First-principles data

rhombohedral InMnF3 (space group R3m, no. 160) was studied in LAK (remark: doubtful), where its hole mass (harmonic mean over directions) equals 1.450 m_e.
Within GGA-PBE, tetragonal WO3 (space group P4/nmm, no. 129) (remark: without LO-TO splitting) is found to have a top optical phonon of 1011 cm-1.